Ba₃SeO₆ [C2/m, no. 12] / HSEsol / theoretical E_g: 4.77 eV
K2Zn3SnP4 [C222] / r²SCAN+rVV10 / net spin moment: 0.00 Bohr magnetons per atom
NaGaO₂ [R3̄m, no. 166], wavelength: 589 / HSE06 with independent particles / HSE06 absorption coefficient at 589 nm: 0 per μm / independent-particle optical dielectric constant from the HSE06 band structure: 3.06 / constringence from HSE06 hybrid-functional bands: 52.4
TaFeGe [Pnma, no. 62] / r²SCAN / width of the photon-energy interval showing hyperbolic behaviour: 0.00 eV / C*: 2 / lightness index L*: 75.5 / CIE a*: 1 / CIELAB b*: 2 / plasma energy (minimum over polarisation directions): 2.18 eV
ScTi₅N₄ [C2/m, no. 12] / r²SCAN+DMFT at 600 K with no U on the anions, paramagnetic, from the conductivity under 0.5 eV / DMFT plasma frequency from the optical conductivity below 0.5 eV: 3.58 eV
imiterite (Ag2HgS2) [P21/c] / r²SCAN+rVV10, harmonic / RMS displacement of Ag along one axis at 298 K (r2SCAN+rVV10): 0.1807 angstrom
LaAu₃In₄ [P4/mmm, no. 123] / r²SCAN+rVV10 / net spin moment: 0.00 Bohr magnetons per atom
VMnGa₅ [Cmmm, no. 65] / r²SCAN / K_0: 108 GPa